Calculated properties

When Y2ZrO5 (Cmc21, no. 36) is calculated with r2SCAN, the volume is 15.6 Å³ per atom.
We ran r2SCAN+U on Na2NiFe2O5 (P21/m, no. 11) and found that its volume is 10.3 Å³ per atom.
When KSrCl3 (R3c, no. 161) is calculated with r2SCAN+rVV10, the volume is 32.5 Å³ per atom.
When Cs3FeO4 (Pnma, no. 62) is calculated with r2SCAN+U, the volume is 22.3 Å³ per atom.
When CsKVF7 (P21/m, no. 11) is calculated with r2SCAN+U, the volume is 17.7 Å³ per atom.
We ran r2SCAN on GdTiVN4 (Amm2, no. 38) and found that its volume is 10.7 Å³ per atom.
When ScTiW2B6 (Amm2, no. 38) is calculated with r2SCAN, the volume is 9.6 Å³ per atom.
We ran r2SCAN on RaLaMn2O6 (P4/mmm) and found that its volume is 12.2 Å³ per atom.